Computed values

When monolayer NbOBr2 (NbOI2 type) (ε_biaxial = +2%, homogeneous +P to −P switching, clamped cell) is calculated with r²SCAN (remark: not checked against measurements), the switching barrier is 93.27 meV per 8-atom cell.